Simulation summary

We ran DFT-r2SCAN on ZrNbNi₂Ge₄ (P4mm) and found that its lattice constant a is 3.710 Å, its lattice constant c is 9.003 Å, its density is 7.935 g/cm³, its mean distance to the nearest neighbour is 2.533 Å and its mean distance from Nb to its 12 nearest neighbours is 2.831 Å.
When the (110) surface plane of NbAlC (P4/nmm) (11.1 Å thick) is calculated with DFT-PBEsol, the work function is 3.9 eV.
We ran DFT-HSE06 on the (010) surface plane of pucherite (BiVO₄) (5.9 Å thick) and found that its surface energy is 0.2 J/m².
We ran DFT-PBEsol on substitutional W in body-centered cubic V (site fraction 1/32) and found that its substitution energy is -0.2 eV.